When the Ti_Al substitutional defect at the Al3Sc(111)/Ru(0001) coincidence-lattice interface (A = 0.87 nm² per solute, coincidence lattice of 3:13 surface meshes, azimuthal rotation 16.1°, Ru strained by 2.7% and 2.7%) is calculated with PBEsol (remark: not checked against measurements; an idealized interface, with no sites tried inside the Ru), the E_seg,min (from a substitutional site in bulk Al3Sc, negative if bound) is -0.58 eV.

When substitutional Co on the Al sublattice at the Al3Sc(111)/bilayer graphene coincidence interface (solute substituted into the most highly compressed Al site, one per 0.87 nm², 3:16 surface cells matched, rotation angle 30°, graphene strains 1.8% and 1.8%) is calculated with r2SCAN+rVV10 (remark: not checked against measurements; an idealized interface, with no sites tried inside the graphene), the E_seg vs. substitutional solute in bulk Al3Sc (E_seg < 0: segregation favored) is 0.38 eV.

When Cu replacing Sc at the coincidence-site interface joining the (111) face of Al3Sc to the Si-terminated (111) face of 3C-SiC (interfacial solute density of one atom per 1.16 nm², 4:13 surface cells in coincidence at 13.9°, SiC side strained by 4.1% and 4.1%) is calculated with RPBE (remark: not checked against measurements; an idealized interface, with no sites tried inside the SiC), the E_seg,min (from a substitutional site in bulk Al3Sc, negative if bound) is -1.23 eV.

When Ni substituting for Sc at the Σ5 (310)[001] symmetric tilt grain boundary in L1_2-Al3Sc (solute concentration at the boundary of 1 atom/1.06 nm²) is calculated with RPBE (remark: not checked against measurements; the solute relaxes over 1 Å off that site), the E_seg,min (from a substitutional site in bulk Al3Sc, negative if bound) is -0.94 eV.

We ran r²SCAN on substitutional Ti on the Al sublattice at the Al3Sc(111)/N-terminated wurtzite AlN(000-1) coincidence interface (on the most loosely packed Al site, 1.16 nm²/solute, 4:13 matched surface cells, rotated 13.9°, AlN strained by 3.2%/3.2%) (remark: not checked against measurements; an idealized interface, with no sites tried inside the AlN) and found that its E_seg vs. substitutional solute in bulk Al3Sc (E_seg < 0: segregation favored) is -0.74 eV.